Calculated properties

compound & symmetry & experimental value & method & result \\
\hline
ScSbSe$_{3}$ & R3m & - & optB86b-vdW & theoretical density 5.28 g/cm3; energy relative to competing phases 28 meV per atom \\
Ta$_{3}$AlC$_{2}$ MAX phase & - & density 12.2 g/cm³ (theoretical density from lattice parameters) & DFT (LDA) & theoretical density 12.85 g/cm3; energy relative to competing phases -14 meV per atom; electronic density of states at the Fermi level N(E$_{F}$) 0.09 per eV per atom \\
Mn$_{2}$Zn$_{5}$ & C2/c & - & DFT (r2SCAN) & theoretical density 7.33 g/cm3; energy relative to competing phases 41 meV per atom; cohesive energy of the solid 2.03 eV per atom; electronic density of states at the Fermi level N(E$_{F}$) 0.39 per eV per atom \\
Nd$_{2}$TeS$_{2}$ & Pnma & - & r2SCAN+rVV10 & theoretical density 6.06 g/cm3; energy relative to competing phases 29 meV per atom \\
ZrSn2O6 & P-31m & - & DFT (r2SCAN) & theoretical density 6.41 g/cm3; energy relative to competing phases 99 meV per atom; cohesive energy of the solid 5.64 eV per atom \\
rhombohedral molybdenum disulfide & - & density 5.0098 g/cm³ (3R, single crystal) & r2SCAN+D4 & theoretical density 4.89 g/cm3; energy relative to competing phases -255 meV per atom \\
Sm$_{2}$(CN$_{2}$)$_{3}$ & R$\bar{3}$c & - & r2SCAN+rVV10 & theoretical density 3.67 g/cm3; energy relative to competing phases 62 meV per atom \\
LiN$_{2}$ & P6$_{3}$/mmc & - & r2SCAN+rVV10 & theoretical density 2.04 g/cm3; energy relative to competing phases -32 meV per atom; cohesive energy of the solid 4.07 eV per atom; electronic density of states at the Fermi level N(E$_{F}$) 0.28 per eV per atom \\